* bare Co(0001), tetrakis(dimethylamido)hafnium adsorbed on a full inhibitor layer of acetylacetone (enol) (bound by Hacac → C5H7O2* + ½ H2; 2.7 per nm²), 1.47 nm² cell, gas at 10 Pa: transition-state theory on r²SCAN+rVV10 (remark: not checked against measurements; with estimated vibrations) common logarithm of the fraction of sites occupied by the intact molecule at equilibrium at 250 °C, disregarding reactions -8.9
* the reaction cyclo[BBB]* → BBB* on Mo(110): rev-vdW-DF2 (remark: this method missed its lab check) energy barrier for the surface reaction from the adsorbed initial state 0.09 eV
* amorphous mixed oxide of indium, gallium and zinc in the atomic proportions 1:1:2, O atom (neighbours Ga at 1.80 Å (which has 4 O), Zn at 1.87 Å (4 O), In at 2.14 Å (6 O)), quenched sample no. 4, free of defects: r²SCAN (remark: not checked against measurements; a learned potential made the glass) O 1s binding energy shift in the initial-state approximation, relative to the O mean in the pristine film 0.10 eV
* Ge(100)-(2×1) passivated with one Cl per dimer atom (two per dimer), etch step (*Ge)2GeCl2 → the surface without it + GeCl2(g) (GeCl2 leaving; once the site has reacted with 1 HCl), in-plane supercell area: 1.28 nm2: r²SCAN+rVV10 (remark: includes the strain of a crowded layer) zero-point correction to the activation barrier -0.06 eV, ZPE correction to the reaction energy toward the non-interacting products -0.07 eV
* amorphous In-Ga-Zn oxide (In:Ga:Zn = 4:2:3), O atom (of a hydroxyl; neighbours In at 2.13 Å (which has 5 O), Zn at 2.16 Å (4 O), In at 2.22 Å (5 O); H at 0.976 Å; 0.98 Å from the defect) at interstitial H (charge +1; as a hydroxyl; nearest metals In at 2.6 Å, In at 2.7 Å, Zn at 2.9 Å, In at 3.2 Å and In at 3.3 Å): HSE06 on r²SCAN geometries (remark: such values missed their lab check; a learned potential made the glass) oxygen-17 quadrupolar coupling C_Q -5.93 MHz, EFG tensor asymmetry 0.42
* the reaction SiH3SiH2SiH2* → SiH2SiH2* + SiH3* on Si-terminated hexagonal MoSi2(10-11): harmonic transition-state theory on optB88-vdW//rev-vdW-DF2 (remark: the same calculation in rev-vdW-DF2 missed its lab check on barriers; only an estimate, as no saddle converged; further bonds break past the saddle) common logarithm of the rate constant of the back reaction in s⁻¹ per site, at 300 °C and unit coverages -0.4
* LaMg$_{2}$Ni (Cmcm), r²SCAN meta-GGA geometry, axes labelled b, c, a from longest to shortest: LAK product of bulk resistivity and electron mean free path for current along a, with constant mean free path 13.2 ×10⁻¹⁶ Ω m², ρ₀λ product along b (constant mean free path approximation) 37.8 ×10⁻¹⁶ Ω m², product of bulk resistivity and electron mean free path for current along c, with constant mean free path 22.9 ×10⁻¹⁶ Ω m², ρ·λ (constant-MFP model, with ρ taken as 3/Tr σ) 20.6 ×10⁻¹⁶ Ω m²
* β-Si3N4(0001) with 6.0 NH2 and 6.0 NH per nm², band of the antisymmetric N-H stretch of hydrogen-bonded NH2 bonded to Si (one mode per cell) at the reacting site after the step N-H* + MoF6 → N-MoF5* + HF, 1.5 nm² cell: GGA-PBEsol (remark: not checked against measurements; the product may have lower forms) per-cell infrared absorption intensity for light polarized normal to the surface 18 km/mol
* bare MgO(100), etch step CH2F2(g) → CH2F (on 1 Mg and 1 O) + F (on 1 Mg) (CH2F2 breaking its C-F bond), 1.41 nm² cell: r²SCAN+rVV10 (remark: charges from the smooth valence density) Bader effective charge of the reacting Mg atom at the reaction's saddle point 1.69 e, Bader effective charge of the reacting O atom at the reaction's saddle point -1.43 e, Bader effective charge of the reacting C atom at the reaction's saddle point 0.85 e, Bader effective charge of the reacting F atom at the reaction's saddle point -0.71 e
* Ti vacancy in a stack of orthorhombic Hf0.5Zr0.5O2 between TiN(111) electrodes with 5.6 more O per nm², 6-fold N-coordinated site in the electrode, 2.3 Å from interface 1, 6.3×10¹³ cm⁻²: r²SCAN (remark: one site in one model; the oxide holds a little charge at the Fermi level; only its sign was checked against measurements) change in electron barrier height, ΔΦ$_{B}$,n (positive = higher EWF) 0.02 eV
* a-SiO$_{2}$ (4.1 Si-CH$_{3}$/nm²), N atom (in a molecule with no bond to the surface; bonded to 2 N) of intact adsorbed benzotriazole, adsorption density 0.69 nm⁻²: PBEsol ΔSCF on r²SCAN+rVV10 geometries (remark: its lab check passed, but had no case like this; one small patch, and a learned potential made the glass) N 1s XPS binding energy referred to the vacuum level of the surface before adsorption and calibrated to a single measured peak 404.89 eV
* two-atom system of uncharged Ni and Os in free space, best candidate found for the electronic ground state: scalar-relativistic r²SCAN highest occupied molecular orbital energy at a separation of 0.35 Å -5.51 eV, highest occupied molecular orbital energy at a separation of 0.4 Å -5.61 eV, highest occupied molecular orbital energy at a separation of 0.45 Å -5.26 eV, highest occupied molecular orbital energy at a separation of 0.5 Å -4.89 eV, highest occupied molecular orbital energy at a separation of 0.6 Å -4.76 eV, highest occupied molecular orbital energy at a separation of 0.7 Å -5.09 eV
* gaseous TaO(NH2), name: amidooxotantalum: B2GP-PLYP-D3(BJ)//ωB97X-D3(BJ) (remark: not checked against measurements) ionisation energy (vertical) 7.11 eV, AIE 7.05 eV, EA_vert 0.83 eV, AEA 1.01 eV, E(neutral) − E(anion) at the anion's equilibrium geometry 1.26 eV
* h-BN-like AlN with 8.33% In substitution on the cation sublattice, layers constrained to be planar, in-plane cell vectors of the wurtzite phase's (0001) plane scaled by -1% biaxial strain, one special quasi-random Al$_{44}$In$_{4}$N$_{48}$ cell: r²SCAN+rVV10 effective coordination number of aluminum 3.3, mean bond distance of Al to its bonded neighbours 1.793 Å, effective coordination number of indium 3.7, mean bond distance of In to its bonded neighbours 2.019 Å, effective coordination number of nitrogen 3.2, mean bond distance of N to its bonded neighbours 1.800 Å
* anatase TiO2 (I41/amd), interstitial K: DD-RSH-CAM (remark: a lower state may be missing; this method missed its lab check on levels) ZPL for capture of a valence-band hole (initial charge state 0) 4.21 eV, structural relaxation energy after a defect of charge 0 captures a hole 1.02 eV, ⟨ħω⟩ (h⁺ capture, initial q = 0) 87 meV, lower-bound Huang-Rhys factor for capture of a hole by the defect with charge 0 11.7, classical barrier ΔE$_{b}$ for non-radiative hole capture in the 0 charge state 2.49 eV, E$_{em}$ (radiative h⁺ capture, initial charge 0) 3.19 eV
* the aqueous conversion of [In(N2H5)(OH)(H2O)4]³⁺ (octahedral, singlet, ligand bound by 1 amine N, protonated at amine N) to [In(N2H4)(H2O)6]³⁺ (pentagonal bipyramidal, singlet, ligand bound by 1 amine N), balanced by liquid water; ligand, in any protonation state: hydrazine: ωB97M-V/SMD//B3LYP-D4 with no outer waters (remark: not checked against measurements) standard Gibbs energy difference (products − reactants) at 25 °C 12.2 kJ mol⁻¹
* aqueous half-reaction [Fe(C2H5NO2)(OH)(H2O)4]²⁺ + e⁻ ⇌ [Fe(C2H4NO2)(H2O)4]⁺ + H2O, ligand, in any protonation state: glycinate: LC-ωPBE-D3(BJ)/SMD//B3LYP-D4 with no outer waters and a literature proton hydration energy (remark: the same calculation in ωB97M-V/SMD missed its lab check; the method's mean absolute error on like measurements is 0.44 V) E° vs SHE 1.25 V
* B$_{2}$H$_{6}$ adsorbate on a hydroxylated monoclinic HfO$_{2}$(-111) surface with terminal and bridging OH coverages of 2.3 and 2.3 per nm², respectively, associative (non-dissociative) adsorption at 0.76 nm⁻²: r²SCAN+rVV10 (remark: at best metastable, as a reacted form is lower in r2SCAN+rVV10) surface deformation energy 0.03 eV, adsorbate distortion energy 0.02 eV, ΔE$_{int}$ of the deformed adsorbate and slab -0.61 eV, E$_{c}$^nl contribution to E$_{ads}$ -0.25 eV
* amorphous mixed oxide of indium, gallium and zinc in the atomic proportions 1:3:2, O atom (neighbours Ga at 1.91 Å (which has 5 O), Zn at 1.94 Å (4 O), In at 2.02 Å (5 O)), quenched, defect-free, sample ID 1, 1 eV broadening applied, energy calibrant: measured ZnO peak: LAK with a full core hole on r²SCAN geometries (remark: such values missed their lab check; a learned potential made the glass) X-ray absorption onset E$_{onset}$ at the O K edge (0.25 Mb criterion) 531.12 eV, absorption-weighted mean photon energy ⟨E⟩ at the O K edge from 528 to 548 eV 538.74 eV, energy position of peak 1 of 2 in the O K-edge X-ray absorption near-edge structure 534.7 eV, energy of the 2nd of 2 maxima in the oxygen K-edge X-ray absorption spectrum 539.4 eV
* aqueous cleavage of the Si-O bond of C8H24O4Si4 (SMILES C[Si]1(C)O[Si](C)(C)O[Si:1](C)(C)[O:2][Si](C)(C)O1, between its mapped atoms) by acid hydrolysis with H3O⁺, 3 added explicit waters, c(etchant) = 1 mol/L, direct no-adduct path instead of the lowest path located: ωB97M-V/C-PCM//B3LYP-D4 (remark: this method missed its lab check; probably too high, as the hydronium must stay beside the bond) ΔG‡(25 °C, largest rise from reactants or any earlier minimum) 102.7 kJ mol⁻¹
* wurtzite AlN, As replacing N, q = +2, S = 2/2, n$_{def}$ = 1×10²⁰ cm⁻³, without phonon–carrier scattering, orientational average: r²SCAN + T-matrix and Boltzmann transport (remark: this method missed its lab check on dopants that give free carriers; leaves out scattering by the defect's spin or reorientation; rough, as its electronic state depends on the k-points) κ$_{L}$ (300 K, defect mass perturbation only) 166 W/m-K
* hydrogen-passivated silicon (001) 2×1 surface with one buried C atom just under the reaction site, reaction SiCl2(g) + H* → SiHCl2* (insertion in a surface bond) at a surface Si atom, 2.36 nm² simulation cell: transition-state theory on rev-vdW-DF2//r²SCAN+rVV10 (remark: not checked against measurements) log10(rate/s⁻¹) per free site from the gas at 1 Torr, 400 °C 0.5, log10(rate/s⁻¹) per free site from the gas at 1 Torr, 600 °C 0.7, log10(rate/s⁻¹) per free site from the gas at 1 Torr, 800 °C 0.9, log10(rate/s⁻¹) per free site from the gas at 1 Torr, 1000 °C 1.1, log10 of the surface reaction rate constant in s⁻¹, starting from the adsorbed state, at 400 °C 8.6, log10 of the surface reaction rate constant in s⁻¹, starting from the adsorbed state, at 600 °C 9.5
* atomic carbon overlayer on the rhodium (211) surface, periodic surface cell of 1.07 square nanometres: rev-vdW-DF2 (remark: a forced packing, past saturation) φ (coverage 16.9 nm⁻²) 6.25 eV, average net Bader charge on each adsorbate at 16.9 nm^-2 -0.19 e
* gas-phase reaction HfI4 → HfI3 + I: a collision-limit estimate on r²SCAN-D4//PBE0-D3(BJ) (remark: not checked against measurements) upper-limit estimate of log10(k$_{∞}$ / s⁻¹) at T = 200 °C -21.1, upper-limit estimate of log10(k$_{∞}$ / s⁻¹) at T = 300 °C -14.3, upper-limit estimate of log10(k$_{∞}$ / s⁻¹) at T = 400 °C -9.6
* Ir(CO)$_{2}$⁻ + SiH$_{3}$ channel of dissociative attachment to Ir(SiH$_{3}$)(CO)$_{2}$ in the gas phase: CCSD(T)//ωB97X-D3(BJ) (remark: not checked against measurements) thermochemical threshold E$_{th}$(0 K) 0.76 eV
* homogeneous gas reaction in which TiBr$_{4}$ and SiH(CH$_{3}$)$_{3}$ swap ligands to yield TiHBr$_{3}$ and SiBr(CH$_{3}$)$_{3}$: r²SCAN-D4//ωB97X-D3(BJ) (remark: not checked against measurements) enthalpy barrier at 298 K with respect to the free reactants on the singlet potential energy surface 93.5 kJ mol⁻¹
* a 6-atom Al cluster on Ti(0001), unreacted with the surface: GGA-PBEsol (remark: the same calculation in r2SCAN+rVV10 missed its lab check; a larger cell may hold a lower, longer shape; rests on an intact structure that is metastable against reacting with the surface; the program warned about an electronic state; the slab's magnetism may be an artefact) energy of the heaped or upright form less the flat-lying form 0.44 eV
* bare TiN(100), reaction Ru(EtCp)2 → C14H17Ru* + H* (by C-H scission, on the surface's metal atoms; Ru(EtCp)2 = bis(ethylcyclopentadienyl)ruthenium) at a full inhibitor layer of bis(dimethylamino)dimethylsilane (bound by SiMe2(NMe2)2 → SiC4H12N* + C2H6N*; 1.1 per nm²), 1.78 nm² cell: r²SCAN+rVV10 (remark: not checked against measurements; other bonds change too) ΔE$_{rxn}$ (separated reactants → adsorbed products) 0.50 eV
* gaseous Co(CO)4, name: tetracarbonylcobalt: ωB97M-V//ωB97X-D3(BJ) Co 3d character of the excess-electron orbital in the relaxed anion 57 %, C 2p character of the excess-electron orbital in the relaxed anion 21 %, O 2p character of the excess-electron orbital in the relaxed anion 13 %, C 2s character of the excess-electron orbital in the relaxed anion 5 %, √⟨r²⟩ of the excess-electron orbital at the anion's equilibrium structure 1.5 Å
* Ti_Si at the coherent C54-TiSi$_{2}$(001)/O-terminated SiO$_{2}$(0001) (α-quartz) interface, one antisite atom per 0.59 nm², matched at 1:1 surface cells, rotated by 0.1°, SiO$_{2}$ strained by -2.9% and -3.4%, with a the shortest axis and c the longest: r²SCAN (remark: not checked against measurements; an idealized interface, with no sites tried inside the SiO2; the host has moments that may be an artifact; the conductor would break within itself first; the fracture surfaces are metastable; the bare oxygen-rich face may have a lower form) free-surface segregation energy in TiSi$_{2}$, antisite on the TiSi$_{2}$ fracture surface, referenced to a bulk substitutional site (negative if bound) -1.26 eV
* Si(111), with one OH on each top Si atom, reaction O-H* + SiMe3(NMe2) → O-SiMe3* + HNMe2 (first ligand exchange), 1.15 nm² simulation cell: rev-vdW-DF2//r²SCAN+rVV10 (remark: r2SCAN+rVV10 missed its lab check on barriers) activation barrier relative to the adsorbed state 0.48 eV, ΔE$_{TS}$ with reactants at infinite separation as reference -0.24 eV, reverse activation barrier measured from the adsorbed final state 0.93 eV, overall energy barrier including desorption (largest rise from any state to a later one) 0.50 eV
* clean In$_{2}$O$_{3}$(111) surface of the bixbyite phase, reaction InCl3(CO)* + CO(g) → InCl3(CO)2* at a top In atom (originally bonded to 5 O), in-plane supercell area: 1.78 nm2: HSE06-D3(BJ)//r²SCAN+rVV10 (remark: not checked against measurements; a state may be metastable) ΔE$_{uptake}$ of the ligand -0.23 eV